[HSE06] tetragonal LiTa3Ir4Sb4 [I-42m]: calculated smallest direct band-gap energy Eg,dir = 1.82 eV, calculated SOC-corrected band gap = 1.25 eV, calculated direct gap Eg,dir with spin-orbit coupling included = 1.71 eV
[r²SCAN+U] RbVO(PO4) [P212121]: calculated smallest direct band-gap energy Eg,dir = 2.71 eV
[HSE06] cubic LiBaCl3 [Pm-3m]: calculated smallest direct band-gap energy Eg,dir = 5.64 eV, calculated SOC-corrected band gap = 5.53 eV
[HSE06] triclinic C10H12Cl2CuN4O2 [P-1]: calculated smallest direct band-gap energy Eg,dir = 2.52 eV